Computed values

formula & space group & case & method & remark & result \\
\hline
α-cristobalite SiO2(101) with 4.9 single silanols per nm² & - & band of the O-H stretch of weakly hydrogen-bonded OH bonded to Si (the lower in wavenumber of 2 such; 4 modes per cell) at the reacting site after the step O-MoOCl3* + NH3 → O-MoOCl2(NH2)* + HCl (earlier: MoOCl4 binds at O-H and loses Cl as HCl), 1.6 nm² cell & rev-vdW-DF2 & such values missed their lab check in r2SCAN+rVV10; the product may have lower forms & mean harmonic wavenumber weighted by IR intensity 3551 cm-1 \\
HfZrO4 & Pc & C on O's site next to Si on Hf's site, polar orthorhombic phase, Hf and Zr in alternate (001) planes, charge +2, at a 4-fold site of O, C1 symmetry, local vibrational mode: the 3rd highest of 3, shared by the defect's Si and C & HSE06 at r²SCAN's lattice & its lab check passed, but had no case like this; may lie within the host's longitudinal optical band & harmonic vibrational wavenumber 857 cm-1 \\
(-111) facet of monoclinic HfO₂ hydroxylated to 2.3 terminal and 2.3 bridging OH sites per nm² & - & band of the Si-O stretch of O bonded to Hf and Si (one mode per cell) at the reacting site after the step O-H* + Si2Cl6 → O-Si(SiCl3)Cl2* + HCl (SiCl3 = trichlorosilyl), cell area 1.3 nm² & r²SCAN+rVV10 & such values missed their lab check in r2SCAN+rVV10; the product may have lower forms & ω_harm 881 cm-1; harmonic freq. (deuterated, H → D) 878 cm-1 \\
otherwise H-covered Si(110) & - & gain peak (mostly the Si-H stretch of SiH bonded to three Si) in the infrared difference spectrum (after less before, reacting groups only, field normal to the surface, 20 cm-1 line width) of the step PH3(g) → PH2* + H* (at two bonded surface atoms (bare Ge and bare Ge)), 1.3 nm² cell & r²SCAN+rVV10 & the product may have lower forms & ω_harm 2165 cm-1 \\
indium phosphide & - & native P interstitial, charge +1, Cs symmetry, local vibrational mode: the 2nd highest of 7 found about its light atoms & HSE06 at r²SCAN's lattice & - & harmonic vibrational frequency (64-site supercell, single k-point) 405 cm-1 \\
AlN(10-10) fully covered with Al–OH and N–H groups (one adsorbate per top-layer Al or N) & - & band of the Al-O stretch of OH bonded to Al (mixed with the bend of OH bonded to Al; 3 modes per cell) at the reacting site before the step O-H* + SiMe3(NMe2) → O-SiMe3* + HNMe2, cell area 0.9 nm² & rev-vdW-DF2 & - & mean harmonic wavenumber weighted by IR intensity 757 cm-1 \\
clean Ru(0001) & - & band of the C-C stretch of CH bonded to two C and Ru (the highest in wavenumber of 5 such; 2 modes per cell) at the reacting site after the step RuCp2 → Ru(C5H5)* + C5H5*, cell area 1.0 nm² & DFT (PBEsol) & such values missed their lab check in r2SCAN+rVV10; the product may have lower forms & mean harmonic wavenumber weighted by IR intensity 1352 cm-1 \\
OH-terminated amorphous InGaZnO₄ (6.9 OH nm⁻²) & - & band of the Si-H stretch of SiH3 bonded to O (the 2nd highest in wavenumber of 3 such; one mode per cell) at the reacting site before the step O-SiH3* + H2O → O-SiH2(OH)* + H2 (earlier: SiH3(NiPr2) binds at O-H and loses NiPr2 as HNiPr2), cell area 1.2 nm² & rev-vdW-DF2 & such values missed their lab check in r2SCAN+rVV10; one small patch, and a learned potential made the glass & ω_harm 2105 cm-1 \\
NH₂/NH-terminated β-Si₃N₄(0001) (6.0 NH₂ nm⁻², 6.0 NH nm⁻²) & - & band of the Si-N stretch of NH bonded to Hf and Si (one mode per cell) at the reacting site after the step N-Hf(NH2)(NEtMe)2* + NH3 → N-Hf(NH2)2(NEtMe)* + HNEtMe (earlier: Hf(NEtMe)4 binds at N-H and loses NEtMe as HNEtMe, then NH3 replaces the grafted group's NEtMe with NH2, releasing HNEtMe), cell area 1.5 nm² & DFT (PBEsol) & such values missed their lab check in r2SCAN+rVV10; the product may have lower forms & ω_harm 861 cm-1 \\
clean GaN(10-10) slab & - & band of the antisymmetric Ga-N stretch of N bonded to three Ga and Mo (the 3rd highest in wavenumber of 3 such; one mode per cell) at the reacting site after the step MoO2Cl2 → MoO2Cl* + Cl*, cell area 1.0 nm² & r²SCAN+rVV10 & the product may have lower forms & ω_harm 497 cm-1 \\
aluminum arsenide & - & substitutional Si impurity at the Al site paired with a substitutional Si impurity at the Al site, charge 0, Cs symmetry, local vibrational mode: the 5th highest of 6 found about its light atoms, mostly of atoms other than the defect's Si and Si, in a phonon gap & DFT (r2SCAN) & its lab check passed, but had no case like this; the defect has a further local mode, which wasn't calculated & harmonic vibrational wavenumber 296 cm-1; mode wavenumber in the harmonic approximation when both Si atoms in the defect are ³⁰Si rather than ²⁸Si 295 cm-1 \\
clean Ir(111) & - & gain peak (mostly the C-H stretch of CH bonded to two C and Ir; the higher in wavenumber of 2 such) in the infrared difference spectrum (after less before, reacting groups only, field normal to the surface, 20 cm-1 line width) of the step RuCp2 → Ru(C5H5)* + C5H5*, cell area 1.0 nm² & r²SCAN+rVV10 & such values missed their lab check in r2SCAN+rVV10; the product may have lower forms & ω_harm 3179 cm-1 \\